DFT results

According to r²SCAN+rVV10, monoclinic Hf0.5Zr0.5O2, space group P21/c, doped with yttrium (6.25% of cation sites) and containing 1.56% compensating oxygen vacancies (polar-phase (001) in-plane lattice, ε_∥ = -1%, this phase in its lowest-energy epitaxial orientation, single quasirandom Hf15Zr15Y2O63 supercell) has an average QTAIM atomic charge of Y of 2.24 e, an average QTAIM atomic charge of Hf of 2.71 e, an average QTAIM atomic charge of Zr of 2.67 e and an average QTAIM atomic charge of O of -1.35 e.